Calculated properties

1. [Co(HSO₄)(H₂O)₅]⁺ in aqueous solution, octahedral, quartet, ligand bound by 1 sulfuryl O, protonated at sulfuryl O; ligand, in any protonation state: sulfate: B3LYP-D4/C-PCM with 12 explicit outer waters mean bond length from Co to the ligand's sulfuryl O 2.137 Å, ⟨r(Co–OH2)⟩ 2.136 Å, number of solute–outer water hydrogen bonds with the solute as donor 10, number of solute–outer water hydrogen bonds with the solute as acceptor 6